Simulation summary

Q: What does DFT (r2SCAN) give for Rb2HgBeF6 (space group Fm-3m)?
A: The energy of formation is -2.65 eV per atom.

Q: What does r²SCAN+D4 give for HClO (hypochlorous acid) (space group P41, no. 76)?
A: The density is 1.48 g/cm³ and the energy above competing phases is 178 meV/atom.